DFT results

With r²SCAN with HSE06's shift, we obtain for non-crystalline Si0.73Mg0.27O0.342N0.925 (remark: a learned potential made the glass) a computed optical band gap (Tauc) of 4.79 eV and a RI at 633 nm of 1.914. With r²SCAN+rVV10, we obtain for non-crystalline 54.2In2O3–15.3Ga2O3–30.5GeO2 (mol%) (remark: a learned potential made the glass) a mass density ρm of 6.255 g/cm^3, an elastic modulus (E) of 108 GPa, a ⟨CN_cation⟩ of 5.33, an average bond length d_avg of 2.068 Å and a formation energy per atom (E_form) of -1.82 eV/atom. With r²SCAN+rVV10, we obtain for amorphous Al40Zr38Hf22 oxide (remark: a learned potential made the glass) a mass density ρm of 5.664 g/cm^3, an elastic modulus (E) of 148 GPa, a ⟨CN_cation⟩ of 5.75, an average bond length d_avg of 2.022 Å and a formation energy per atom (E_form) of -3.51 eV/atom. Calculations on non-crystalline 73.9In2O3–26.1HfO2 (mol%) with r²SCAN+rVV10 (remark: a learned potential made the glass) yield a mass density ρm of 7.333 g/cm^3, an elastic modulus (E) of 116 GPa, a ⟨CN_cation⟩ of 5.76, an average bond length d_avg of 2.152 Å and a formation energy per atom (E_form) of -2.11 eV/atom. With r²SCAN+rVV10, we obtain for amorphous Si55C24H21 at 2.424 g/cm³ (remark: a learned potential made the glass) an elastic modulus (E) of 139 GPa, an average bond length d_avg of 2.093 Å, a formation energy per atom (E_form) of 0.163 eV/atom and a scalar pressure of 1.4 GPa. Calculations on amorphous Si6Se73S21 with r2SCAN (remark: a learned potential made the glass) yield a static k value of 7.23. With r²SCAN with HSE06's shift, we obtain for non-crystalline 84ZrO2–11SiO2–5SrO (mol%) (remark: a learned potential made the glass) a computed optical band gap (Tauc) of 5.24 eV and a RI at 633 nm of 2.090. With r²SCAN with HSE06's shift, we obtain for non-crystalline 39.7Al2O3–25.6Y2O3–34.7SiO2 (mol%) (remark: a learned potential made the glass) a computed optical band gap (Tauc) of 6.10 eV and a RI at 633 nm of 1.721. Calculations on non-crystalline 66.7In2O3–33.3SiO2 (mol%) with r²SCAN with HSE06's shift (remark: a learned potential made the glass) yield a computed optical band gap (Tauc) of 2.49 eV and a RI at 633 nm of 1.990. Calculations on non-crystalline 55.3TiO2–38.3HfO2–6.4Al2O3 (mol%) with r²SCAN+rVV10 (remark: a learned potential made the glass) yield a mass density ρm of 5.975 g/cm^3, an elastic modulus (E) of 134 GPa, a ⟨CN_cation⟩ of 5.82, an average bond length d_avg of 1.997 Å and a formation energy per atom (E_form) of -3.44 eV/atom. Calculations on non-crystalline 54HfO2–46BaO (mol%) with r2SCAN (remark: a learned potential made the glass) yield a static k value of 15.3. With r²SCAN+rVV10, we obtain for non-crystalline 76TiO2–24ZrO2 (mol%) (remark: a learned potential made the glass) a mass density ρm of 4.319 g/cm^3, an elastic modulus (E) of 118 GPa, a ⟨CN_cation⟩ of 5.92, an average bond length d_avg of 1.996 Å and a formation energy per atom (E_form) of -3.38 eV/atom.